Calculated properties

| formula | case | method | remark | median energy of its other sites above the most stable [eV] |
|---|---|---|---|---|
| single F atom inserted into amorphous Ir45Ta55 | mean of the per-cell values | r²SCAN on a learned potential's geometries | a learned potential made the glass; too high, as those sites weren't relaxed in DFT | 1.96 |
| single Br atom inserted into amorphous Ti35Si22N43 | mean of the per-cell values | r²SCAN on a learned potential's geometries | a learned potential made the glass; too high, as those sites weren't relaxed in DFT | 4.16 |